compound & symmetry & system & method & lowest zone-centre optic mode frequency (negative when imaginary) [cm⁻¹] \\
\hline
C1 Lu2 N2 O2 & P3̄m1 & - & MACE-MPA-0 (machine-learned potential) & 92.17 \\
SnMgSSe & - & sheet, +2.25% biaxial strain in its plane & DFT (r2SCAN) & 39.47 \\
NiAuAg3In & P-6m2 & - & PET-OMat-S (machine-learned potential) & -34.81 \\
ordered GeS₀.₆Te₀.₄ & Immm & - & DFT (PBEsol) & -120.3 \\